## C2F3N (P21/c, #14), under 1.5 GPa pressure
r²SCAN+D3(BJ) results
remark: doubtful
reciprocal of the direction-averaged inverse hole effective mass: 5.557 m₀

## CsVAs2O7 (C2)
PBEsol results
E_form: -1.61 eV atom⁻¹

## Li2MgY3S6 (C2/m, #12), +0.75% [001]/[010] shear strain
r²SCAN results
DOS within ~0.4 eV of EF: 0.228 states/eV per atom
strain energy per atom: 0.131 meV/atom
τ: 0.279 GPa

## Hf6IrGa2 (P-62m, #189), under 8 GPa pressure
HSE06 results
calculated electronic band gap: 0.00 eV